Formula  Space group  System  Theory  Calculated bandgap energy [eV]
W0.75Cr0.25Te2  P63/mmc  random alloy  HSE06  0.56
Ag2BeGeO4  I-4  -  GW (G₀W₀@r2SCAN)  2.87